Computed values

[rev-vdW-DF2] Ta2Mo2S7Te (space group P3m1), neutral Mo vacancy (site 2 of 2), 36-atom cell, from the pure elements: formation energy = 6.1 eV
[SevenNet-l3i5 (machine-learned potential)] rhombohedral KScSeTe (space group R3m, rhombohedral), Sc_K[0], 28-atom cell, μi = μi(pure element): formation energy = 1.0 eV
[HSE06] HfRuSb (space group F-43m), neutral Hf vacancy, 24-atom cell, from the pure elements (remark: doubtful: it includes the strain energy of another functional's geometry): formation energy = 2.9 eV
[r²SCAN+SOC] tetragonal ordered Ga0.8Al0.2Sb (space group I-4m2, tetragonal), Sb_Al[0], 50-atom cell, μi = μi(pure element) (remark: doubtful: it includes the strain energy of another functional's geometry): formation energy = 2.1 eV
[r²SCAN+SOC] CaIn6Sn (space group P4/mmm), neutral In vacancy (site 2 of 2), 32-atom cell, from the pure elements (remark: doubtful: it includes the strain energy of another functional's geometry): formation energy = 0.5 eV
[vdW-DF2] tetragonal B4P2AsSb (space group P-4m2, tetragonal), V_P[0], 32-atom cell, μi = μi(pure element) (remark: doubtful: the cell, or its vacuum, may be too small for this result): formation energy = 4.4 eV
[PET-OMAD-S (machine-learned potential)] monoclinic W2V2S5Te3 (space group Pm, monoclinic), S_W[0] (3-fold site), 24-atom cell, μi = μi(pure element) (remark: doubtful: it includes the strain energy of another functional's geometry): formation energy = 3.2 eV
[MACE-MPA-0 (machine-learned potential)] tetragonal MgCoNi2C (space group P4/mmm, tetragonal), V_Ni[0], 30-atom cell, μi = μi(pure element): formation energy = 0.9 eV
[HSE06] monoclinic Ga6AlAs4Sb3 (space group Cm, monoclinic), V_As[0] (site 3 of 4), 42-atom cell, μi = μi(pure element) (remark: doubtful: it includes the strain energy of another functional's geometry): formation energy = 3.6 eV
[r²SCAN] monoclinic Ge2Si9C (space group Cm, monoclinic), Ge_i[0], 36-atom cell, μi = μi(pure element): formation energy = 4.1 eV
[mBEEF] monoclinic Ge5S2Se2Te (space group Cm, monoclinic), V_Ge[0] (next to 4 S, 1 Se and 1 Te), 30-atom cell, μi = μi(pure element) (remark: doubtful: it includes the strain energy of another functional's geometry): formation energy = -0.1 eV
[LDA] orthorhombic Cu2CdGeS2Te2 (space group Fmm2, orthorhombic), S_i[0], 32-atom cell, μi = μi(pure element) (remark: doubtful: it includes the strain energy of another functional's geometry): formation energy = 0.6 eV
[PET-OMAD-S (machine-learned potential)] ordered MoSe0.5Te1.5, V_Te[0] (site 2 of 3) in a sheet, 36-atom cell, μi = μi(pure element): formation energy = 1.9 eV
[PBEsol] monoclinic Cd4Zn2S5Te (space group Cm, monoclinic), V_Cd[0] (site 1 of 4), 24-atom cell, μi = μi(pure element) (remark: doubtful: it relaxed to a cell whose proportions differ from the given one's by over 8%): formation energy = 3.3 eV
[PET-OMat-S (machine-learned potential)] trigonal ordered In0.25Al0.75As (space group P3m1, trigonal), V_As[0] (site 2 of 4), 32-atom cell, μi = μi(pure element): formation energy = 3.2 eV
[N12] CuRh2Sn2 (space group Pmma), neutral Sn interstitial, 30-atom cell, from the pure elements (remark: doubtful: it includes the strain energy of another functional's geometry): formation energy = -0.2 eV
[r²SCAN] rhombohedral La6Ir2PtNi (space group R3, rhombohedral), V_Ir[0] (next to 6 La and 1 Ni), 30-atom cell, μi = μi(pure element): formation energy = 1.9 eV
[HSE06] tetragonal ordered Cd0.25Hg0.75Te (space group I-42m, tetragonal), V_Hg[0] (site 1 of 2), 32-atom cell, μi = μi(pure element) (remark: doubtful: it includes the strain energy of another functional's geometry): formation energy = 2.4 eV
[OFR2] cubic NiBiSe (space group P213, cubic), Se_Bi[0], 24-atom cell, μi = μi(pure element) (remark: doubtful: it includes the strain energy of another functional's geometry): formation energy = 0.3 eV
[HSE06] tetragonal Sr2Ir4ZnSn3 (space group P-4m2, tetragonal), Ir_Sn[0] (4-fold site), 30-atom cell, μi = μi(pure element) (remark: doubtful: it includes the strain energy of another functional's geometry): formation energy = 1.7 eV
[PBEsol+D3(BJ)] In6N2P3As (space group Cm), neutral In vacancy (site 2 of 4), 36-atom cell, from the pure elements (remark: doubtful: it includes the strain energy of another functional's geometry): formation energy = 2.7 eV
[PBEsol] orthorhombic VHf2NbO8 (space group Cmm2, orthorhombic), Vac_Hf[0] (site 2 of 2), 24-atom cell, μi = μi(pure element) (remark: doubtful): formation energy = 7.1 eV
[vdW-DF] cubic NbOsSb (space group F-43m, cubic), Os_i[0], 24-atom cell, μi = μi(pure element) (remark: doubtful: it includes the strain energy of another functional's geometry): formation energy = 3.8 eV
[HSE06] Au2AgSn (space group P4/mmm), neutral Au-on-Ag antisite, 32-atom cell, from the pure elements (remark: doubtful: it includes the strain energy of another functional's geometry): formation energy = 0.0 eV